Computed values

| Crystal | Space group | System | Functional | Result |
|---|---|---|---|---|
| Mg2ZnO3 | P-3m1 | - | r²SCAN | computed electronic band gap 3.90 eV |
| Ti5NbC3N3 | No. 8 | -2.4% axial strain along [100] at fixed cross-section | r²SCAN | average DOS within approximately ±0.4 eV of the Fermi level 0.316 states/eV per atom; energy relative to the unstrained structure 10.44 meV/atom; uniaxial normal stress (compression negative) -13.63 GPa |